Computed values

Ba<sub>3</sub>RhC<sub>3</sub>N<sub>3</sub> (P6<sub>3</sub>/m, hexagonal) (under 2 GPa pressure) was studied in r2SCAN meta-GGA, where its ΔV/V<sub>0</sub> equals -3.443 %. Within SG4, MgAl<sub>2</sub>B<sub>6</sub> (P6/mmm, hexagonal) (remark: without LO-TO splitting) is found to have a top zone-centre optical mode of 971 1/cm. TlAgMnSnI6 (R3) was studied in r2SCAN meta-GGA, where its total magnetic moment per atom equals 0.50 Bohr magnetons per atom. Within MS-B86bl, YbNi<sub>2</sub>As<sub>2</sub> (I4/mmm, tetragonal) ((100) in-plane biaxial strain of -1%) is found to have a density of states within about 0.2 eV of the Fermi energy of 0.445 states/eV per atom, a strain-induced change in total energy of 2.146 meV atom⁻¹ and a direction-averaged in-plane stress σ<sub>ip</sub> (positive for tension) of -2.203 GPa. Mo<sub>2</sub>TaSnS<sub>8</sub> (Amm2, orthorhombic) was studied in r²SCAN+D3(BJ), where its calculated band gap equals 0.00 eV. Within DFT (PBEsol), Pt<sub>2</sub>CoPdNi<sub>4</sub>Si<sub>4</sub> (Amm2, orthorhombic) ((001) in-plane biaxial strain of -0.5%) is found to have an average volume per atom of 12.0 Å³ per atom. Mg<sub>2</sub>SnGeP<sub>4</sub> (I-4, tetragonal) was studied in DFT (PBEsol) (remark: without LO-TO splitting), where its top zone-centre optical mode equals 375 1/cm. Within r2SCAN meta-GGA, V<sub>3</sub>Co<sub>2</sub> (C2/c, monoclinic) (at the lattice parameters of Mn<sub>3</sub>Co<sub>2</sub>) is found to have a calculated band gap of 0.00 eV.